DFT results

Compound, Space group, Case, Functional, Remark, Result
Cu1 K1 Na4 O2 Se1, P4/mmm, "+3% uniaxial strain along [001], other dimensions held", PBEsol, without LO-TO splitting, highest optical phonon frequency at Γ 621 cm-1
Cl6 S1 Tl2, Fm3̄m, -, LDA, -, atomic volume 22.8 Å³/atom
I2 O1, I4₁/amd, -, r2SCAN+D3(BJ), -, mean density of states in a window of roughly ±0.4 eV centred on E_F 0.597 states/eV per atom
I4 Na2 Pb1, Cmmm, +2.4% biaxial strain in the (001) plane, r²SCAN, -, lowest Γ-point phonon frequency excluding acoustic modes (imaginary reported as negative) 33.65 cm-1; average ε_∞ 3.848; orientationally averaged refractive index in the long-wavelength limit 1.962
As1 Ba2, I4/mmm, -, HSE06, -, lowest Γ-point phonon frequency excluding acoustic modes (imaginary reported as negative) -41.35 cm-1
Cu1 Ga2 Li1 Se4, I4̄2m, -, PET-OMAD-S (machine-learned potential), without LO-TO splitting, highest optical phonon frequency at Γ 385 cm-1
AlGa3Se4Te2, Cm, -, PET-MAD-S 1.6+D3(BJ) (machine-learned potential), -, atomic volume 27.0 Å³/atom
Al1 Mo1 V2, Ama2, -, r2SCAN+SOC, -, atomic volume 14.2 Å³/atom
Al2 Ga1 P2 Sb1, I4̄m2, +3% biaxial strain in the (001) plane, MS2, -, calculated min. direct gap 1.282 eV
Br6 Pb1 Sr1 Tl2, R3, -, LDA, -, formation enthalpy -1.43 eV atom⁻¹
Ca1 Ir2 P1 Si1, I4mm, -, PET-OMat-S (machine-learned potential), -, atomic volume 16.4 Å³/atom
Au2 In1 Pt1, I4̄m2, -, LDA, -, mean density of states in a window of roughly ±0.2 eV centred on E_F 0.315 states/eV per atom; ⟨v_F⟩ 9.168 10⁵ m/s
Cu2 Ru1, Immm, -, PBEsol, -, mean density of states in a window of roughly ±0.2 eV centred on E_F 1.035 states/eV per atom; ⟨v_F⟩ 3.653 10⁵ m/s; G_VRH 65.59 GPa; Young's modulus (Voigt–Reuss–Hill average) 178.6 GPa; Drude plasma energy ħω_p averaged over directions 6.351 eV; orientation-averaged ρλ product 5.785 10⁻¹⁶ Ω m²
D022 TaAl3, I4/mmm, -, SCAN, -, mean density of states in a window of roughly ±0.2 eV centred on E_F 0.153 states/eV per atom; ⟨v_F⟩ 3.389 10⁵ m/s
As2 Ba2 Zn1, Ibam, -, r²SCAN, -, calculated electronic band gap 0.95 eV
Ca1 La1 Pt1 Rh1, Amm2, -, sX-LDA, -, atomic volume 22.4 Å³/atom